Simulation summary

Ag solute at the (101̄3)[12̄10] symmetrical tilt grain boundary in hcp Ru, A = 0.67 nm² per solute; DFT (r2SCAN) (remark: only its sign was checked against measurements; the host has moments that may be an artifact); solute-induced change in the work of separation per solute atom in the Rice-Wang model, lowest-energy site on either fracture surface (negative = embrittling): -1.65 eV; change in work of separation per unit area (solute at its most stable site on either fracture surface): -0.40 J/m^2
Ti at the coincidence interface of Ir(111) with TiN(001), one solute atom per 1.02 nm², matched at 16:11 surface cells, rotated by 4.3°, TiN strained by 3.6% and 0.3%; DFT (PBEsol) (remark: the same calculation in r2SCAN missed its lab check; an idealized interface, with no sites tried inside the TiN); effect of solute on work of separation, per solute atom, Rice-Wang (positive = cohesion-enhancing, negative = embrittling), TiN-side fracture surface carrying the solute: 4.78 eV
interstitial B at the (011) twin boundary in MnP-type NiSi, one solute atom per 0.66 nm²; RPBE (remark: not checked against measurements); solute-induced change in the work of separation per solute atom in the Rice-Wang model, lowest-energy site on either fracture surface (negative = embrittling): -1.00 eV
Mn_Si at the coincidence-site interface between C54 TiSi₂(001) and TiN(111) terminated by Ti, one solute atom in 1.38 nm², cells matched 7:19 at the surfaces, in-plane twist 4.2°, TiN strains -3.1% and -3.6%, abc setting ordered shortest to longest; DFT (PBEsol) (remark: the same calculation in r2SCAN missed its lab check; an idealized interface, with no sites tried inside the TiN; may depend strongly on the coverage; the host has moments that may be an artifact; the interface was relaxed in a higher electronic state; the conductor would break within itself first); effect of solute on work of separation, per solute atom, Rice-Wang (positive = cohesion-enhancing, negative = embrittling), TiN-side fracture surface carrying the solute: 1.82 eV